| Formula | Symmetry | Case | Functional | Remark | Result |
|---|---|---|---|---|---|
| Ti2N2FBr | Pmm2 | sheet, 2 layers | PBE+D3(BJ) | - | average nearest-neighbor distance ⟨dNN⟩ 2.103 Å; distance between the outermost atomic planes 12.05 Å; average spacing between adjacent layers 7.142 Å |
| B2NP | R3m | (11-20) face, 5.8 Å thick film | r2SCAN meta-GGA | - | average nearest-neighbor distance ⟨dNN⟩ 1.573 Å; distance between the top and bottom atomic planes of the slab 5.441 Å; shortest interatomic distance 1.433 Å |
| HfZrWN3 | Imm2 | (010) face, 8.9 Å thick film | DFT (PBE) | - | average nearest-neighbor distance ⟨dNN⟩ 2.184 Å; distance between the top and bottom atomic planes of the slab 7.198 Å; shortest interatomic distance 2.108 Å |
| VS2 | P-3m1 | two-dimensional (2D) nanosheet, 1-layer slab | PBE+D3(BJ) | - | average nearest-neighbor distance ⟨dNN⟩ 2.338 Å; distance between the outermost atomic planes 2.955 Å; lattice parameter along the a axis 3.137 Å |
| AsGaSe2Te | Cm | two-dimensional (2D) nanosheet, 2 ML | rev-vdW-DF2 | - | average nearest-neighbor distance ⟨dNN⟩ 2.647 Å; distance between the outermost atomic planes 15.98 Å; average spacing between adjacent layers 9.486 Å |
| moganite (SiO2) | C2/c | (001) face, 10.3 Å thick film | r2SCAN meta-GGA | - | average nearest-neighbor distance ⟨dNN⟩ 1.577 Å; distance between the top and bottom atomic planes of the slab 9.047 Å; shortest interatomic distance 1.528 Å |
| TaNbC | P3m1 | (11-20) face, 6.3 Å thick film | DFT (PBE) | - | average nearest-neighbor distance ⟨dNN⟩ 2.116 Å; distance between the top and bottom atomic planes of the slab 4.577 Å; shortest interatomic distance 2.082 Å |
| rutile VO2 | P42/mnm | (100) face, 11.5 Å thick film | DFT (PBE) | - | average nearest-neighbor distance ⟨dNN⟩ 1.856 Å; distance between the top and bottom atomic planes of the slab 11.13 Å; shortest interatomic distance 1.749 Å |
| CdZn2Te3 | I-4m2 | (100) face, 4.4 Å thick film | DFT (PBEsol) | - | average nearest-neighbor distance ⟨dNN⟩ 2.592 Å; distance between the top and bottom atomic planes of the slab 2.745 Å; shortest interatomic distance 2.554 Å |
| ScCd3 | - | (0001)-cut slab, ca. 10 Å thick, outermost cadmium exchanged for magnesium | DFT (PBEsol) | - | average nearest-neighbor distance ⟨dNN⟩ 2.990 Å; distance between the outermost atomic planes 7.520 Å; nearest-neighbour distance from a substitution site to the rest of the slab 3.090 Å |
| bcc Fe | Im-3m | (001) face, 15.6 Å thick film | DFT (PBE) | - | average nearest-neighbor distance ⟨dNN⟩ 2.445 Å; distance between the top and bottom atomic planes of the slab 14.17 Å; shortest interatomic distance 2.434 Å |
| Li4CdP2 | R-3m | (11-20) surface, 4.4 Å film | DFT (PBE) | - | average nearest-neighbor distance ⟨dNN⟩ 2.406 Å; distance between the top and bottom atomic planes of the slab 2.110 Å |
| FeMn | P4/mmm | (101) face, 4.0 Å thick film | DFT (PBEsol) | doubtful | average nearest-neighbor distance ⟨dNN⟩ 2.281 Å; distance between the top and bottom atomic planes of the slab 1.829 Å; shortest interatomic distance 2.273 Å |
| W2CoNi | Pmmm | (110) face, 8.7 Å thick film | DFT (PBE) | - | average nearest-neighbor distance ⟨dNN⟩ 2.558 Å; distance between the top and bottom atomic planes of the slab 6.466 Å; shortest interatomic distance 2.528 Å |
| AgCuBr2 | R3m | (11-20) face, 6.3 Å thick film | DFT (PBE) | - | average nearest-neighbor distance ⟨dNN⟩ 2.465 Å; distance between the top and bottom atomic planes of the slab 4.916 Å; shortest interatomic distance 2.316 Å |
| D024 HfPd3 | P63/mmc | (0001) face, 20.9 Å thick film | DFT (PBE) | - | average nearest-neighbor distance ⟨dNN⟩ 2.767 Å; distance between the top and bottom atomic planes of the slab 18.58 Å; shortest interatomic distance 2.712 Å |
| monoclinic HfO2 | P21/c | (001) surface, 5.2 Å film | DFT (PBEsol) | - | average nearest-neighbor distance ⟨dNN⟩ 1.978 Å; distance between the top and bottom atomic planes of the slab 4.450 Å; shortest interatomic distance 1.967 Å |
| SbGaSe2Te | R3m | two-dimensional (2D) nanosheet, 1-layer slab | PBE+D3(BJ) | - | average nearest-neighbor distance ⟨dNN⟩ 2.764 Å; distance between the outermost atomic planes 6.622 Å; lattice parameter along the a axis 3.928 Å |
| Sn7ZnO8 | Cm | two-dimensional (2D) nanosheet, 1-layer slab | PBE+D3(BJ) | - | average nearest-neighbor distance ⟨dNN⟩ 2.152 Å; distance between the outermost atomic planes 2.394 Å; lattice parameter along the a axis 7.221 Å; unit cell dimension b 16.25 Å |
| ordered PbS0.75Se0.25 | R-3m | (11-20) face, 8.4 Å thick film | DFT (PBEsol) | - | average nearest-neighbor distance ⟨dNN⟩ 2.740 Å; distance between the top and bottom atomic planes of the slab 6.322 Å; shortest interatomic distance 2.717 Å |
| InAlAs2 | P3m1 | (11-20) surface, 8.3 Å film | r2SCAN meta-GGA | - | average nearest-neighbor distance ⟨dNN⟩ 2.482 Å; distance between the top and bottom atomic planes of the slab 6.970 Å; shortest interatomic distance 2.414 Å |
| TaSe2 | P63/mmc | two-dimensional (2D) nanosheet, 2 ML | PBE+D3(BJ) | - | average nearest-neighbor distance ⟨dNN⟩ 2.595 Å; distance between the outermost atomic planes 9.564 Å; average spacing between adjacent layers 6.196 Å |
| VPtNi | Imm2 | (010) face, 9.1 Å thick film | DFT (PBE) | - | average nearest-neighbor distance ⟨dNN⟩ 2.528 Å; distance between the top and bottom atomic planes of the slab 7.362 Å; shortest interatomic distance 2.474 Å |
| Li2TaNbO6 | Amm2 | (010) face, 13.1 Å thick film | DFT (PBEsol) | - | average nearest-neighbor distance ⟨dNN⟩ 1.886 Å; distance between the top and bottom atomic planes of the slab 12.52 Å; shortest interatomic distance 1.772 Å |
| LiZrNbCu | Pmm2 | (010) face, 19.5 Å thick film | DFT (PBE) | - | average nearest-neighbor distance ⟨dNN⟩ 2.620 Å; distance between the top and bottom atomic planes of the slab 18.50 Å; shortest interatomic distance 2.384 Å |
| rock-salt PbTe | - | (110) face, 11.6 Å thick film | DFT (PBE) | - | average nearest-neighbor distance ⟨dNN⟩ 3.170 Å; distance between the top and bottom atomic planes of the slab 9.268 Å; shortest interatomic distance 3.111 Å |
| AgCuAl3 | P3m1 | (11-20) surface, 8.4 Å film | DFT (PBEsol) | - | average nearest-neighbor distance ⟨dNN⟩ 2.528 Å; distance between the top and bottom atomic planes of the slab 6.718 Å; shortest interatomic distance 2.452 Å |
| HfMoFe2Sb2 | R3m | (11-20) face, 4.2 Å thick film | DFT (PBEsol) | doubtful | average nearest-neighbor distance ⟨dNN⟩ 2.374 Å; distance between the top and bottom atomic planes of the slab 2.594 Å; shortest interatomic distance 2.197 Å |
| Ni | - | (11-20) film, about 8 Å thick, with Pd for the outermost Ni | DFT (PBE) | - | average nearest-neighbor distance ⟨dNN⟩ 2.458 Å; distance between the outermost atomic planes 6.685 Å; nearest-neighbour distance from a substitution site to the rest of the slab 2.520 Å |
| CsNa2BO3 | - | (100)-cut slab, ca. 9 Å thick, outermost oxygen exchanged for sulfur | DFT (PBE) | - | average nearest-neighbor distance ⟨dNN⟩ 1.969 Å; distance between the outermost atomic planes 9.656 Å; nearest-neighbour distance from a substitution site to the rest of the slab 1.966 Å |
| Bi2Sb4Se6Te3 | C2/m | two-dimensional (2D) nanosheet, 1-layer slab | PBE+D3(BJ) | - | average nearest-neighbor distance ⟨dNN⟩ 2.870 Å; distance between the outermost atomic planes 7.330 Å; lattice parameter along the a axis 4.117 Å; unit cell dimension b 21.44 Å |
| anti-CdI2-type Ta2C | - | (10-10) face, 10.7 Å thick film | DFT (PBEsol) | - | average nearest-neighbor distance ⟨dNN⟩ 2.146 Å; distance between the top and bottom atomic planes of the slab 9.386 Å; shortest interatomic distance 2.091 Å |